Simulation summary

PET-MAD (a learned potential) predicts that oxygen on +2.9%-strained Re_ML/Pt/Au(111) has an O adsorption energy at 1/4 ML coverage of -6.26 eV, a differential O chemisorption energy (1/4 → 1/2 ML) of -5.09 eV, a differential O adsorption energy from 1/2 to 1 ML of -2.76 eV and an O–surface stretching frequency at 1/4 ML of 386 cm-1.
the mean of r2SCAN and BEEF-vdW predicts that oxygen on a monolayer of Nb on Mo(110) has an O adsorption energy at 1/4 ML coverage of -4.79 eV, a differential O chemisorption energy (1/4 → 1/2 ML) of -4.30 eV, a differential O adsorption energy from 1/2 to 1 ML of -3.48 eV, a Δφ(θ = 1/4 ML) of -0.05 eV, an O–surface stretching frequency at 1/4 ML of 497 cm-1 and an energy to exchange the top two layers with adsorbed oxygen of 0.35 eV/atom.